First-principles data

Q: What does rev-vdW-DF2 give for V2WS4Te2 (P3m1) (on the lattice of Ta2WS4Te2)?
A: The mean NN distance is 2.521 Å and the mean bond length between the V site and its 6 nearest neighbours is 2.421 Å.